DFT results

compound & space group & case & method & remark & result \\
\hline
VNbCSn & P-3m1 & Mo substituting for V, 1 in 8 & PBEsol & - & substitution energy 0.66 eV \\
Ir2PtNiAl4 (110) & P4mm & 4.2 Å film & MACE-MPA-0 (machine-learned potential) & - & surface energy 1.71 J/m² \\
Ba2AuSi & R3m & neutral Si-on-Au antisite, 28-atom cell, from the pure elements & PBEsol & - & formation energy 0.53 eV \\
Mo2GaC MAX phase & P63/mmc & Hf substituting for Mo, 1 in 16 & HSE06 & - & density of states within about 0.4 eV of the Fermi level 0.448 states/eV per atom \\
ZnGa2Se2S2 & Pm & - & r2SCAN+D3(BJ) & doubtful: it includes the strain energy of another functional's geometry & formation energy -0.69 eV per atom \\
VFe2Pt2 & - & (001)-oriented slab, about 8 Å thick ({110} on the underlying tetragonal axes), with Ir for the outermost Pt & r2SCAN & doubtful & magnetic moment 1.05 μB per atom \\
Ba7PbSi4O16 & Pm & - & WC & doubtful: it includes the strain energy of another functional's geometry & formation energy -3.01 eV per atom \\
WAl & - & (001)-oriented slab, about 11 Å thick, with Si for the outermost Al & r2SCAN & doubtful & density of states within about 0.2 eV of the Fermi level 0.502 states/eV per atom \\
Zr4InTe8 & R-3m & neutral Zr vacancy (site 1 of 2), 26-atom cell & PBEsol & - & density of states within about 0.4 eV of the Fermi level 0.402 states/eV per atom \\
FeIrO4 & I41md & substitutional Ga on the Fe site, 1 in 4 & r2SCAN & doubtful & density of states within about 0.4 eV of the Fermi level 0.348 states/eV per atom; spin polarisation near the Fermi level 12.59 % \\
WMoAl10 & P312 & Cd substituting for Al (site 1 of 5), 1 in 30 & PBEsol & - & substitution energy 1.25 eV \\
KAuBr3 (100) & C2/m & 21.5 Å film & HISS & - & electron affinity 5.07 eV \\
PuBr3 & Cmcm & neutral Br-on-Pu antisite, 24-atom cell & PBEsol+U & - & net spin moment of the cell 23.79 μB; largest spin moment on one atom 4.777 μB \\
Pt2Au19Cu14 & P-1 & middle pair & LDA & doubtful: it includes the strain energy of another functional's geometry & interaction energy of the pair (negative for attraction) 0.236 eV \\
PtNi3Ge4 & Pm & - & PBEsol & - & density of states within about 0.4 eV of the Fermi level 0.325 states/eV per atom \\
Zr2PdAl & P4/mmm & (110) surface, 6.4 Å film & r2SCAN & - & surface energy 1.62 J/m² \\